DFT results

Within DFT (PBEsol), Al diffusion along the (11-24)[1-100] symmetric tilt grain boundary in hcp Ru (remark: the same calculation in r2SCAN missed its lab check) is found to have an E_segr vs the solute in its ground-state site in bulk Ru (<0 = bound) of -0.60 eV.